| compound | space group | system | functional | cell volume per atom [Å³ per atom] |
|---|---|---|---|---|
| yttrium scandium indium nitride Y9Sc2InN12 | #12 | +2% uniaxial strain along [001] | GGA-PBE | 14.2 |